crystal  system  method  remark  segregation energy from a substitutional site in bulk RuAl (negative if bound) [eV]
W at a Ru site of the [-111] Σ7 (321) symmetric tilt grain boundary in RuAl with the CsCl structure  substituting for Ru 2.9 Å from the boundary plane, one solute atom per 1.00 nm²  DFT-r2SCAN  not checked against measurements  -0.40